Simulation summary

At the r2SCAN level, the NbVMo3(110) surface (Cmcm) (t_film = 8.5 Å) shows an electron work function of 4.20 eV.

According to r2SCAN, the V_In[0] defect (4-fold site) in ordered Sn0.5Ge0.5In2Se4 (R3m) (28 atoms per supercell, pure elements as reference) has a defect formation energy of 0.28 eV.

At the r2SCAN+rVV10 level, the Sn_Al defect in Ni4Al (C2/m) (substitution level 1/6) shows a near-Fermi-level density of states (DOS, window half-width ≈ 0.4 eV) of 1.258 states/eV per atom.

At the PET-OMat-S (machine-learned potential) level, the V_Pd[0] defect (site 4 of 4) in ordered PdTe1.25S0.75 (P3m1) (36 atoms per supercell, pure elements as reference) (remark: doubtful: it includes the strain energy of another functional's geometry) shows a defect formation energy of 1.01 eV.

According to PBEsol+SOC, the RbMnSe2(100) surface (I-4m2) (t_film = 5.9 Å) has a max. atomic spin moment ms of 4.056 Bohr magnetons and a maximum absolute local orbital moment of 0.052 Bohr magnetons.

According to r2SCAN, the Ir_Ta defect in cubic perovskite KTaO3 (substitution level 1/7) has a total magnetic moment per cell of 2 Bohr magnetons and a max. atomic spin moment ms of 1.070 Bohr magnetons.

According to HISS+SOC, the D022 WNi3(100) surface (t_film = 7.1 Å) has a computed energy band gap of 0.00 eV.

According to r2SCAN, a neutral Pt vacancy in Pt2Ge (I4/mmm) (24-atom cell) has an average nearest-neighbor outward relaxation at the defect site of -0.038 Å and a largest displacement magnitude among host-lattice atoms of 0.091 Å.

According to PET-MAD-S 1.6 (machine-learned potential), Ti5C2N3 (Immm) has a compression modulus of 258 GPa.

At the PBEsol level, the Ag4Zn5Al(110) surface (P4/mmm) (t_film = 3.9 Å) shows an electron work function of 4.40 eV.

At the PBEsol level, Ru2CuAl3 (P4/nmm) (remark: without LO-TO splitting) shows a top zone-centre optical mode of 377 cm^-1.

At the r2SCAN+D4 level, the Al_P[0] defect in ordered Ga1.5Al1.5N2P (P-4m2) (48-atom supercell) (remark: doubtful: the moment doesn't fit the electron count, so bands are partly filled on this k-mesh) shows a computed energy gap between occupied and unoccupied states of 0.000 eV.

At the PBEsol level, the Y5Sc4In4(101) surface (I4/m) (t_film = 13.2 Å) shows an electron work function of 3.18 eV.

According to r2SCAN, the HfPtPdCu(100) surface (I-4m2) (t_film = 7.9 Å) has a mean nearest-neighbor separation of 2.725 Å, a distance between the top and bottom atomic planes of the slab of 6.034 Å and a minimum nearest-neighbour distance of 2.679 Å.

At the PBEsol level, ScBN2 (C2/m) shows a near-Fermi-level density of states (DOS, window half-width ≈ 0.2 eV) of 0.122 states/eV per atom.

At the HSE06 level, Zr4SiC2 (P21/m) shows a near-Fermi-level density of states (DOS, window half-width ≈ 0.4 eV) of 0.369 states/eV per atom.

At the MACE-MPA-0 (machine-learned potential) level, RuNi8 (I4/mmm) shows an elastic constant C44 of 133.8 GPa, a ν_VRH of 0.303, a longitudinal sound velocity vl (polycrystalline) of 6.099 km s⁻¹, an isotropic aggregate VS of 3.245 km s⁻¹ and a Debye temperature (elastic) of 480.7 K.

At the N12 level, the Fe_Mn[0] defect (8-fold site) in Mn5FeNi4 (P4/m) (30-atom supercell) (remark: doubtful: the cells may differ in a second way, such as a distortion that only some of them made, so their differences needn't come from the stated change) shows a near-Fermi-level density of states (DOS, window half-width ≈ 0.4 eV) of 1.045 states/eV per atom and a spin polarization near the Fermi level of -14.91 %.

According to rev-vdW-DF2, the V_W[0] defect (site 3 of 3) in Ta5NbW3Ru3 (Pm) (24-atom supercell) (remark: doubtful: the average over energy may be far from the value at the Fermi level itself, and can even change the other way) has a near-Fermi-level density of states (DOS, window half-width ≈ 0.4 eV) of 0.515 states/eV per atom.

At the r2SCAN level, the NiAl5(110) surface (P4/mmm) (t_film = 5.9 Å) (remark: doubtful) shows a near-Fermi-level density of states (DOS, window half-width ≈ 0.2 eV) of 0.440 states/eV per atom.

According to PET-MAD-S 1.6 (machine-learned potential), the Rb_Ba defect in NaCl-type BaPo (substitution level 1/16) has a ΔE_sub of 2.06 eV.

At the HLE17 level, Cd substituting for Tl in TlHgAsS3 (Cmce) (25% Cd) (remark: doubtful: the moment doesn't fit the electron count, so bands are partly filled on this k-mesh) shows a computed maximum gap around the Fermi energy of 0.271 eV and a computed energy gap between occupied and unoccupied states of 0.000 eV.

According to r2SCAN, the B_C defect (site 4 of 7) in Hf3Ta3NbC7 (P1) (substitution level 1/14) has a near-Fermi-level density of states (DOS, window half-width ≈ 0.4 eV) of 0.249 states/eV per atom.

According to vdW-DF3-opt1, Al substituting for Mg in MgTiTa (P4/nmm) (25% Al) has a near-Fermi-level density of states (DOS, window half-width ≈ 0.4 eV) of 0.975 states/eV per atom.

At the PBE0@PBE level, the zinc-blende AlAs(110) surface (t_film = 6.0 Å) shows a computed minimum direct energy gap of 1.909 eV. Experiment gives bulk AlAs (zincblende, F-43m) a smallest direct gap of 3.14 eV (300 K, transmission).

At the WC level, the N_O defect (site 3 of 3) in K2LiBO3 (P1) (substitution level 1/18) shows a total magnetic moment per cell of 1 Bohr magnetons and a max. atomic spin moment ms of 0.734 Bohr magnetons.

At the HISS level, the SnGe4C(100) surface (I-4m2) (5.7 Å film with H-terminated surfaces) shows a computed minimum direct energy gap of 0.678 eV.

According to PET-MAD-S 1.6 (machine-learned potential), the La_i[0] defect in CaLaNi4Ge2 (P-6m2) (32 atoms per supercell, pure elements as reference) has a defect formation energy of 1.32 eV.

At the PBEsol level, the B_i[0] defect in LaRhNiSnAs (P4/nmm) (30-atom supercell) shows a near-Fermi-level density of states (DOS, window half-width ≈ 0.4 eV) of 0.586 states/eV per atom.

According to r2SCAN+D3(BJ)-ATM+SOC, the W2P3(001) surface (C2/m) (t_film = 7.6 Å) has an electron work function of 4.73 eV.

At the LDA level, MgScRhPt (F-43m) shows a near-Fermi-level density of states (DOS, window half-width ≈ 0.2 eV) of 0.481 states/eV per atom and an average Fermi velocity of 4.261 10⁵ m/s.

According to PBEsol, the Mg6Y2Zr(11-20) surface (P6/mmm) (t_film = 8.9 Å) has an electron work function of 3.76 eV.